Simulation summary

Within detailed balance with unit sticking on rev-vdW-DF2, Zn_ad on Ru(0001) (remark: this method missed its lab check on binding energies) is found to have a log10 of the desorption rate constant in s⁻¹ (200 °C) of -3.3, a log10 of the desorption rate constant in s⁻¹ (300 °C) of -0.3 and a log10 of the desorption rate constant in s⁻¹ (400 °C) of 1.8.
MoCl4 on Mo(110) was studied in detailed balance with unit sticking on RPBE//rev-vdW-DF2 (remark: the same calculation in rev-vdW-DF2 missed its lab check on binding energies; some starts fell apart, so it may be short-lived), where its log10 of the desorption rate constant in s⁻¹ (200 °C) equals -19.2, its log10 of the desorption rate constant in s⁻¹ (300 °C) equals -12.7 and its log10 of the desorption rate constant in s⁻¹ (400 °C) equals -8.2.